| crystal | case | functional | Bader charge of Mo (ground state) [e] | Bader charge of Mo (with the core hole, counting its charge) [e] |
|---|---|---|---|---|
| Mo(110) with half a monolayer of O adsorbed at three-fold hollows in a (2×1) pattern | surface Mo atom (bonded to O and 10 Mo, and to C of the adsorbate; 0.9 Å below the adsorbate-free surface's top heavy atom) beside intact adsorbed 1,3-dimethylimidazol-2-ylidene, surface coverage 0.89 nm⁻² | r2SCAN on r2SCAN+rVV10 geometries | 0.61 | 0.17 |